First-principles data

crystal & case & theory & remark & activation energy for molecular desorption from the Arrhenius equation at 250 °C [eV] & common logarithm of k_des in s⁻¹ for the molecularly adsorbed species leaving intact at 150 °C & common logarithm of k_des in s⁻¹ for the molecularly adsorbed species leaving intact at 250 °C & common logarithm of k_des in s⁻¹ for the molecularly adsorbed species leaving intact at 350 °C \\
\hline
amorphous Si3N4 with 4.3 NH2 and 4.3 NH per nm² & tetraisopropoxohafnium adsorbed on a full inhibitor layer of acetylacetone (enol) (bound by Hacac + NH2* → C5H7O2* + NH3; 3.4 per nm²), 1.16 nm² cell & transition-state theory on ωB97M-V//r2SCAN+rVV10 & not checked against measurements; crowded by its periodic images; one patch of a glass that a learned potential made; the slab has a lower form; with estimated vibrations & 1.46 & 5.7 & 9.0 & 11.3 \\
amorphous SiO2 with 4.1 OH per nm² & (cyclopentadienyl)tris(dimethylamido)hafnium adsorbed on a full inhibitor layer of HCOOH (bound by HCOOH + OH* → CHO2* + H2O; 4.1 per nm²), less one molecule per cell,, 1.45 nm² cell & transition-state theory on rev-vdW-DF2//r2SCAN+rVV10 & not checked against measurements; one patch of a glass that a learned potential made; the slab has a lower form; with estimated vibrations & 0.78 & 9.7 & 11.6 & 12.8 \\